Simulation summary

Zn2P2S6 [C2/m] by HSE06+D3 => theoretical E_gap 3.30 eV [expt.: optical gap = 3.4 eV]
SrBe2S3 [Cmcm] by r²SCAN+rVV10 => average volume per atom 18.5 A^3/atom